formula  space group  system  measured  method  remark  result
orthorhombic intermetallic TiPt5  Cmmm  -  -  LDA  -  density of states N(E) averaged over approximately E_F ± 0.2 eV 0.832 states/eV per atom
CuAu-ordered GaAlAs2  P-4m2  at 4 GPa  -  PBEsol  -  computed smallest direct gap 1.250 eV
tetragonal Ti2MoCN2  I4/mmm  -  -  PBEsol  -  formation energy from the elements -1.25 eV/atom
trigonal lanthanum zirconium nitride La3Zr2N4  P-3m1  -  -  PBEsol  without LO-TO splitting  top zone-centre optical mode 513 1/cm
cubic intermetallic Nb2CrFe  Fm-3m  -  -  PBEsol  without LO-TO splitting  top zone-centre optical mode 263 1/cm
tetragonal intermetallic Li2AgCu2  I4/mmm  -  -  r2SCAN  -  density of states N(E) averaged over approximately E_F ± 0.4 eV 0.278 states/eV per atom; maximum phonon frequency at Γ (simulation cell) 406.3 1/cm
AlAsO4  Cmcm  -  -  PBEsol+D3(BJ)  -  computed smallest direct gap 3.073 eV
tetragonal ordered AlP0.4As0.6  I-4m2  at 3 GPa  -  WC  -  atomic volume 21.1 A^3/atom
tetragonal ordered In0.8Al0.2As  I-4m2  -  -  r2SCAN+D3(BJ)-ATM  doubtful: it includes the strain energy of another functional's geometry  formation energy from the elements -0.41 eV/atom
Ruddlesden-Popper Ba2ZrO4  I4/mmm  -  -  rev-vdW-DF2  -  computed band gap 3.13 eV
orthorhombic NbSi4C2Ge3  Imm2  -  -  GFN1-xTB (tight binding)  -  computed band gap 0.00 eV
cubic magnesium beryllium telluride Mg3BeTe4  P-43m  -  -  r2SCAN  without LO-TO splitting  top zone-centre optical mode 391 1/cm
rock-salt GaN  Fm-3m  -2% biaxial strain in the (111) plane  unstrained GaN (wurtzite, P63mc): band gap 3.4 eV (at Γ)  WC  -  computed smallest direct gap 3.177 eV
NbRuAs  F-43m  -  -  r2SCAN  -  total (electronic + ionic) dielectric constant 33.9
hexagonal Sc2AsTe  P63/mmc  -  -  rev-vdW-DF2  doubtful: it includes the strain energy of another functional's geometry  formation energy from the elements -1.40 eV/atom
rhombohedral LiBaSrO6I  R3  -  -  SCAN+rVV10  doubtful: it includes the strain energy of another functional's geometry  formation energy from the elements -2.20 eV/atom
orthorhombic SO2 (sulphur dioxide)  Aea2  at 2 GPa  -  HSE06+BSE  -  exciton binding energy (lowest direct state) 3.270 eV; lowest dipole-allowed exciton energy 1.689 eV
Al3P2As  I-4m2  +3% biaxial strain in the (001) plane, other dimensions held  -  r2SCAN  -  mean nearest-neighbour distance 2.438 angstrom; minimum distance from As to its nearest neighbors 2.483 angstrom; longest As bond length in the first coordination shell 2.483 angstrom
tetragonal lithium zinc scandium selenide LiZn2ScSe4  I-42m  -  -  r2SCAN  -  atomic volume 24.3 A^3/atom
full-Heusler Ba2AuSb  -  -  -  MS0  -  computed band gap 0.78 eV
tetragonal rubidium lithium sulfide RbLiS  P4/nmm  -  -  WC  -  electron band mass 0.31 m₀
HfZrS4  P2/m  -3% uniaxial strain along [010]  -  SevenNet-0+D3(BJ) (machine-learned potential)  without LO-TO splitting  top zone-centre optical mode 342 1/cm
orthorhombic ordered Mg0.75Cd0.25O  Pmm2  -  -  r2SCAN  -  lowest Γ-point phonon frequency excluding acoustic modes (imaginary reported as negative) 70.42 1/cm; lattice thermal conductivity at 300 K, averaged over x, y and z 9.501 W m⁻¹ K⁻¹; average lattice thermal conductivity of the isotopically pure crystal at 300 K 9.661 W m⁻¹ K⁻¹
coloradoite (mercury telluride)  -  ε_[111] = +2%, uniaxial  unstrained HgTe (zincblende, F-43m): band gap 0.0 eV (298 K, zero-gap, direct)  r2SCAN  -  computed band gap 0.00 eV